LAK ΔSCF on r2SCAN geometries run on amorphous Ga-Zn-O with Ga:Zn = 1:5, Zn atom (neighbours O at 1.92, 2.05 and 2.12 Å; H at 1.63 Å; nearest metal Zn at 2.95 Å; 1.63 Å from the defect) at an O vacancy holding one H (charge +1; as H on metal; the missing O was bonded to 4 Zn; nearest metals Zn at 1.8 Å, Zn at 1.9 Å, Zn at 2.6 Å, Zn at 2.7 Å and Zn at 3.1 Å) (remark: not checked against measurements; a learned potential made the glass; without the cell's charged background, about 0.2 eV higher per unit of positive charge) finished: Zn 2p core-level shift (CLS) from the mean Zn binding energy in the pristine film = 0.79 eV
r2SCAN ΔSCF run on amorphous Ga-Zn oxide (Ga:Zn = 1:2), Zn atom (neighbours O at 1.89, 1.95 and 2.09 Å; H at 1.61 Å; nearest metal Zn at 2.89 Å; 1.61 Å from the defect) at interstitial H (charge -1; as H on metal; nearest metals Zn at 1.6 Å, Zn at 1.6 Å, Ga at 3.0 Å, Zn at 3.5 Å and Zn at 3.6 Å) (remark: not checked against measurements; a learned potential made the glass; usually not the lowest form at this charge; includes a lasting rearrangement of the glass; without the cell's charged background, about 0.2 eV higher per unit of positive charge) finished: Zn 2p core-level shift (CLS) from the mean Zn binding energy in the pristine film = -0.02 eV